Q: What does DFT-HSE06 give for substitutional Ni on the Al site (Ni_Al) (13-fold site) in intermetallic Ru5Al6 in C2/m (1 of 18 replaced)?
A: The substitution energy E_sub is 2.53 eV.

Q: What does r²SCAN+rVV10+SOC give for substitutional Cl on the Te site (Cl_Te) in Cd4S3Te in Cm (1 of 4 replaced) (remark: doubtful: it includes the strain energy of another functional's geometry)?
A: The substitution energy E_sub is -0.17 eV.

Q: What does DFT-PBEsol give for S substituting for O (6-fold site) in Ac2O3 in P-3m1 (1 in 27)?
A: The substitution energy E_sub is 2.19 eV.

Task: estimate the DFT-HSE06 result for substitutional Ti on the Zr site (Ti_Zr) in ZrNbSi2As2 in P4mm (1 of 4 replaced).
Answer: substitution energy E_sub 0.58 eV

Task: estimate the OFR2 result for Au substituting for Zn in B2 YbZn in Pm-3m (1 in 16) (remark: doubtful: it includes the strain energy of another functional's geometry).
Answer: substitution energy E_sub -1.34 eV

Q: What does DFT-HSE06 give for substitutional Ga on the Zn site (Ga_Zn) (site 2 of 3) in intermetallic Ba2Zn4In3Sn in C222 (1 of 12 replaced)?
A: The substitution energy E_sub is -0.32 eV.

Q: What does MACE-MPA-0 (machine-learned potential) give for substitutional S on the O site (S_O) (next to 1 Ti and 3 Zn) in Zn2TiO4 (zinc titanium oxide) in P4_322 (1 of 16 replaced)?
A: The substitution energy E_sub is 2.93 eV.

Task: estimate the SevenNet-0 (machine-learned potential) result for substitutional C on the O site (C_O) (3-fold site) in CaPt2AuO6 (calcium platinum gold oxide) in C2/m (1 of 18 replaced).
Answer: substitution energy E_sub 3.71 eV

Q: What does r²SCAN+rVV10 give for Ca substituting for Lu in LiLuPdGe in F-43m (1 in 8)?
A: The substitution energy E_sub is 0.66 eV.

Q: What does DFT-PBEsol give for substitutional P on the C site (P_C) in TiNb3CN3 in Pm-3m (1 of 4 replaced)?
A: The substitution energy E_sub is 2.19 eV.

Task: estimate the PET-OMat-S (machine-learned potential) result for substitutional Re on the Nb site (Re_Nb) in A15 Nb3Ge (1 of 24 replaced).
Answer: substitution energy E_sub 0.12 eV

Q: What does DFT-PBEsol give for substitutional Ir on the Ti site (Ir_Ti) in LN-type ZnTiO3 (1 of 8 replaced)?
A: The substitution energy E_sub is 7.84 eV.